Calculated properties

r²SCAN run on Mg-Pd-Au compound MgPd14Au (Amm2, No. 38) finished: Pd 4d PDOS at E_F (states/eV/Pd atom) = 1.13, Au 5d PDOS at E_F (states/eV/Au atom) = 0.27
r²SCAN run on La-Rh-Al compound La6RhAl2 (P-62m, No. 189) finished: La 5d PDOS at E_F (states/eV/La atom) = 1.24, La 4f PDOS at E_F (states/eV/La atom) = 0.13, Rh 4d PDOS at E_F (states/eV/Rh atom) = 0.24, Al 3p PDOS at E_F (states/eV/Al atom) = 0.59
r²SCAN run on Ba-Ir-Au-Sn compound Ba2Ir3AuSn4 (P-4m2, No. 115) finished: Ba 5d PDOS at E_F (states/eV/Ba atom) = 0.57, Ir 5d PDOS at E_F (states/eV/Ir atom) = 0.81, Au 5d PDOS at E_F (states/eV/Au atom) = 0.12, Sn 5s PDOS at E_F (states/eV/Sn atom) = 0.061, Sn 5p PDOS at E_F (states/eV/Sn atom) = 0.53
r²SCAN run on W-Pd-Pt compound W2Pd3Pt (Pmm2, No. 25) finished: W 5d PDOS at E_F (states/eV/W atom) = 0.87, Pd 4d PDOS at E_F (states/eV/Pd atom) = 0.27, Pt 5d PDOS at E_F (states/eV/Pt atom) = 0.31